1. sinoite (Si$_{2}$ON$_{2}$), cerium-for-silicon substitution (CeSi): r²SCAN with HSE06 band edges + a polaron self-interaction correction (remark: less sure for a partly filled d or f shell; the host's gap may be too narrow; not checked against measurements) transition level above valence band (+1/0) 0.90 eV, transition level below conduction band (+1/0) 5.72 eV
2. ferroelectric LiNbO3 (space group R3c), Zn on Nb's site: DD-RSH-CAM (remark: the carriers may be the host's own; a charge may not be stable) transition level above valence band (+3/+2) 1.39 eV, transition level below conduction band (+3/+2) 4.90 eV
3. AlSb (space group F$\bar{4}$3m), chromium-for-aluminum substitution (CrAl): HSE06 (remark: spin-orbit coupling matters here, and is left out; less sure for a partly filled d or f shell; this method missed its lab check) transition level above valence band (0/-1) 0.55 eV, transition level below conduction band (0/-1) 1.21 eV, transition level above valence band (-1/-2) 1.37 eV, transition level below conduction band (-1/-2) 0.39 eV
4. N_O defect in amorphous Ga$_{2}$O$_{3}$, at an O site originally bonded to Ga at 1.90 Å, Ga at 1.90 Å, Ga at 1.98 Å: HSE06 (remark: a learned potential made the glass; not checked against measurements, and a related check on crystals missed; one site in one model) transition level above valence band (+1/-1) 1.71 eV
5. interstitial sulfur within the layer of free-standing single-layer 2H-WS$_{2}$: r²SCAN+rVV10 + spin-orbit coupling (remark: the same atoms are lower as another defect; such values missed their lab check) transition level above valence band (+2/+1) -0.69 eV, transition level below conduction band (+2/+1) 2.40 eV, transition level relative to the vacuum level (+2/+1) -6.41 eV, transition level above valence band (+1/0) 0.14 eV, transition level below conduction band (+1/0) 1.57 eV, transition level relative to the vacuum level (+1/0) -5.58 eV
6. molybdenite (MoS$_{2}$) (space group P6$_{3}$/mmc), iron-for-molybdenum substitution (FeMo): r²SCAN+rVV10 with HSE06 band edges (remark: less sure for a partly filled d or f shell; a charge may not be stable; this method missed its lab check) transition level above valence band (-1/-2) 1.25 eV, transition level below conduction band (-1/-2) 0.23 eV
7. InGaZnO$_{4}$ (space group P2/m), pair made of an oxygen monovacancy and an aluminum-for-gallium substitution (VO–AlGa), with its cations ordered, on the O site with 1 Ga + 3 In neighbours at a mean 2.15 Å, net spin 0 μB at charge +2 and 1 μB at charge +1: HSE06 (remark: one charge is never the lowest (negative U); the pair isn't bound at some charges) transition level above valence band (+2/+1) 2.88 eV, transition level below conduction band (+2/+1) 0.14 eV
8. 4H-SiC, manganese-for-silicon substitution (MnSi), on the quasi-cubic site of Si, net spin 3 μB at charge 0 and 4 μB at charge -1: HSE06 transition level above valence band (0/-1) 1.51 eV, transition level below conduction band (0/-1) 1.63 eV
9. substitutional defect (NH)_Te in an unsupported 2H-MoTe$_{2}$ monolayer: r²SCAN+rVV10 + spin-orbit coupling (remark: such values missed their lab check) transition level above valence band (0/-1) 1.26 eV, transition level below conduction band (0/-1) -0.22 eV, transition level relative to the vacuum level (0/-1) -3.69 eV
10. cubic SrTiO$_{3}$ (space group Pm$\bar{3}$m), zinc in an interstitial position (Zn$_{i}$): HSE06 + a hydrogenic model with r²SCAN's band mass (remark: a lower state may be missing; the host's gap is unsure; this method missed its lab check) transition level above valence band (+2/+1) 3.33 eV, transition level below conduction band (+2/+1) 0.00 eV, transition level above valence band (+1/0) 3.33 eV, transition level below conduction band (+1/0) 0.00 eV
11. an adatom of Mo on free-standing monolayer h-BN: rev-vdW-DF2 (remark: such values missed their lab check) transition level above valence band (+1/0) 0.86 eV, transition level relative to the vacuum level (+1/0) -5.12 eV
12. diamond cubic Si (space group Fd-3m), interstitial Ti, in its lowest form at each charge: HSE06 transition level above valence band (+2/+1) 0.13 eV, pressure coefficient of the transition level's height above the valence band (+2/+1) -13 meV/GPa, pressure coefficient of the transition level's depth below the conduction band (+2/+1) -5 meV/GPa [experimental value: Si (Fd-3m): defect level above the valence band 0.25 eV (for Ti, double donor (+/2+), interstitial)]
13. adsorbed F adatom on a free-standing single puckered layer of SnS: r²SCAN+rVV10 (remark: one charge is never the lowest in HSE06 (negative U); such values missed their lab check) transition level above valence band (+1/0) 0.78 eV, transition level below conduction band (+1/0) 1.09 eV, transition level relative to the vacuum level (+1/0) -4.17 eV, transition level above valence band (0/-1) 0.55 eV, transition level below conduction band (0/-1) 1.32 eV, transition level relative to the vacuum level (0/-1) -4.40 eV
14. rutile TiO$_{2}$, tungsten-for-titanium substitution (WTi): HSE06 (remark: spin-orbit coupling matters here, and is left out; less sure for a partly filled d or f shell; a charge may not be stable; the host's gap is unsure) transition level above valence band (+2/+1) 2.99 eV, transition level below conduction band (+2/+1) 0.41 eV, transition level above valence band (+1/0) 3.23 eV, transition level below conduction band (+1/0) 0.18 eV
15. wurtzite GaN (space group P63mc), interstitial Co: HSE06 (remark: a lower state may be missing; less sure for a partly filled d or f shell; the host's gap may be too narrow; this method missed its lab check) transition level above valence band (+2/+1) 1.13 eV, transition level below conduction band (+2/+1) 2.08 eV
16. β-Si$_{3}$N$_{4}$, cadmium-for-silicon substitution (CdSi), in its lowest form at each charge: DD-r²SCAN (remark: not checked against measurements) transition level above valence band (-1/-2) 2.06 eV, pressure coefficient of the transition level's height above the valence band (-1/-2) 2 meV/GPa, pressure coefficient of the transition level's depth below the conduction band (-1/-2) 12 meV/GPa